Computed values

With SG4, we obtain for rhombohedral Ni$_3$C (+1% biaxial strain in the (10-10) plane) a density of states within about 0.2 eV of the Fermi level of 0.659 states/eV per atom, an energy relative to the unstrained cell of 1.573 meV/atom and a mean in-plane stress, positive in tension of 2.687 GPa.

Calculations on HgZn$_3$SeTe$_2$S (Pm) with HSE06 hybrid DFT yield a highest zone-centre vibration of the computed cell of 285.1 cm⁻¹ and an energy of mixing from HgZn3SeTe3 and HgZn3SeS3 in the Pmm2 structure of 17.39 meV/atom.

With PET-MAD-S 1.6 (machine-learned potential), we obtain for VWP2 (Pmc21) a formation energy of -0.64 eV per atom.

Calculations on Zr2CO (R-3m) (at 4 GPa) with r²SCAN+rVV10 yield a density of states within about 0.2 eV of the Fermi level of 0.277 states/eV per atom, a mean Fermi velocity of 6.864 10⁵ m/s, a Drude plasma energy (mean over directions) of 6.067 eV, a Drude plasma energy (in the basal plane) of 6.930 eV, a Drude plasma energy (along c) of 3.793 eV and a resistivity times mean free path, ρλ (mean over directions) of 11.68 10⁻¹⁶ Ω m².